Calculated properties

* alpha-cristobalite SiO2 (101) surface carrying 4.9 × 10¹⁴ NH2/cm², band of the symmetric N-H stretch of weakly hydrogen-bonded NH2 bonded to Si (the higher in wavenumber of 2 such; 2 modes per cell) at the reacting site before the step N-H* + Hf(NEtMe)4 → N-Hf(NEtMe)3* + HNEtMe, computational cell 1.6 nm² in area: r2SCAN+rVV10 (remark: such values missed their lab check in r2SCAN+rVV10; one of several forms of this termination; rough for a hydrogen-bonded group) anharmonic wavenumber estimated from a Morse potential 3296 cm-1